Cu4La4O4SSe3 [P4mm, no. 99]
functional: r2SCAN meta-GGA
B/G: 2.08
longitudinal sound velocity: 4.55 km s⁻¹
transverse elastic wave velocity vt: 2.46 km s⁻¹
mean sound speed: 2.75 km s⁻¹
Debye temperature θD: 313 K
minimum lattice thermal conductivity: 0.77 W/m-K